Computed values

Calculations on the Ta-S pair (Ta on Cu's site and S on Cu's site) in Cu [Fm-3m] (108-site supercell) with r²SCAN yield a distance between the tantalum and sulfur atoms in the most energetically favorable arrangement found of 2.46 Å.